Simulation summary

Nb8Mn in I4/mmm by HSE12s → computed E_gap 0.00 eV